DFT results

| crystal | system | theory | remark | result |
|---|---|---|---|---|
| Si(100) slab with HF uptake of 3.4 molecules per square nanometre, built from the bare p(2×2) surface with buckled dimers | 1.18 nm² cell | r2SCAN+rVV10 | this method missed its lab check on level shifts | highest occupied level of the slab (relative to vacuum) -5.95 eV; lowest unoccupied level of the slab (relative to vacuum) -4.61 eV |
| amorphous Si₃N₄ with 4.3 × 10¹⁴ F/cm² and 4.3 × 10¹⁴ NH/cm² | etch step (*N)2SiF2 + HF(g) + NH3(g) → (*N)SiF3 + *NH + NH3(g) (HF breaking the Si-N back bond, with NH3 as the proton's relay; once the site has reacted with 1 HF), at the Si that starts bonded to F at 1.58, F at 1.58, N at 1.72 and N at 1.74 Å, whose 1.72 Å bond breaks, 1.16 nm² cell | r2SCAN+rVV10 | one patch of a glass that a learned potential made; one site of one small amorphous model; the surface is metastable, as it has a lower form | highest occupied level of the slab (before the step, relative to vacuum) -6.28 eV; lowest unoccupied level of the slab (before the step, relative to vacuum) -2.10 eV |
| α-cristobalite SiO2(101) with 4.9 single silanols per nm², after adsorbing 0.6 HCl per nm² | 1.63 nm² cell | HSE06//r2SCAN+rVV10 | - | highest occupied level of the slab (relative to vacuum) -9.00 eV; lowest unoccupied level of the slab (relative to vacuum) -1.35 eV |
| H/Si₀.₅Ge₀.₅(100)-(2×1) at a coverage of one H on each dimer atom | etch step (*Ge)(*GeH)(*Si)SiH + HF(g) → (*Ge)(*GeH)SiHF + *SiH (HF breaking the Si-Si back bond), at the Si that starts bonded to H at 1.49, Si at 2.36, Ge at 2.40 and Ge at 2.45 Å, whose 2.36 Å bond breaks, 1.22 nm² cell | r2SCAN+rVV10 | its k-points omit Γ, so the gap may be too wide; one random arrangement of the alloy | highest occupied level of the slab (before the step, relative to vacuum) -5.06 eV; lowest unoccupied level of the slab (before the step, relative to vacuum) -3.38 eV |
| Ge(100) slab with HF uptake of 6.3 molecules per square nanometre, built from the bare p(2×2) surface with buckled dimers | 1.28 nm² cell | HSE06//r2SCAN+rVV10 | a rebuilt layer, which a real surface needn't reach; r2SCAN+rVV10 missed its lab check on level shifts | highest occupied level of the slab (relative to vacuum) -6.12 eV; lowest unoccupied level of the slab (relative to vacuum) -4.27 eV |
| AlN(0001) with 0.75 ML NH₂ and 0.25 ML NH₃ on the top-layer Al sites | etch step *Al + *NH2 + HF(g) → *Al-F + NH3(g) (HF turning NH2 into NH3), 1.00 nm² cell | r2SCAN+rVV10 | one edge is a state of the slab's back; the polar slab has an unscreened field | highest occupied level of the slab (before the step, relative to vacuum) -5.24 eV; lowest unoccupied level of the slab (before the step, relative to vacuum) -2.39 eV; highest occupied level of the slab (after the step, with any gaseous product gone, relative to vacuum) -5.24 eV; lowest unoccupied level of the slab (after the step, with any gaseous product gone, relative to vacuum) -2.59 eV |
| hydroxylated monoclinic HfO2(001), with 7.6 bridging OH per nm², after adsorbing 0.9 HF per nm² | 1.05 nm² cell | HSE06//r2SCAN+rVV10 | - | highest occupied level of the slab (relative to vacuum) -7.41 eV; lowest unoccupied level of the slab (relative to vacuum) -1.62 eV |
| amorphous Ta₂O₅ with 4.7 OH/nm² | inhibitor layer of acetylacetone (enol) (bound by Hacac + OH* → C5H7O2* + H2O), 1.27 nm² cell, 0.8 molecules per nm² | r2SCAN+rVV10 | one patch of a glass that a learned potential made; the slab has a lower form | highest occupied level of the slab (relative to vacuum) -6.25 eV; lowest unoccupied level of the slab (relative to vacuum) -2.89 eV |
| monolayer MoS2, with one top S in 16 missing | etch step NF3(g) → F (on 2 Mo) + NF2 (near the surface, with no covalent bond to it) (NF3 breaking its N-F bond), 1.40 nm² cell | r2SCAN+rVV10 | its k-points omit Γ, so the gap may be too wide | highest occupied level of the slab (before the step, relative to vacuum) -6.07 eV; lowest unoccupied level of the slab (before the step, relative to vacuum) -4.85 eV |
| clean AlN(11-20) surface | neutral Y atom on Al's site, 1.07 nm² cell | r2SCAN+rVV10 | its k-points omit Γ, so the gap may be too wide | highest occupied level of the slab (with Y in the top atomic layer, relative to vacuum) -5.23 eV; lowest unoccupied level of the slab (with Y in the top atomic layer, relative to vacuum) -1.70 eV; highest occupied level of the slab (with Y in the second atomic layer, relative to vacuum) -5.93 eV; lowest unoccupied level of the slab (with Y in the second atomic layer, relative to vacuum) -2.26 eV |
| hydroxylated m-ZrO₂(-111) surface (4.5 bridging OH/nm²) | full inhibitor layer of butanethiol (bound by BuSH + OH* → C4H9S* + H2O), 1.33 nm² cell, 3.0 molecules per nm² | r2SCAN+rVV10 | - | highest occupied level of the slab (relative to vacuum) -5.61 eV; lowest unoccupied level of the slab (relative to vacuum) -2.43 eV |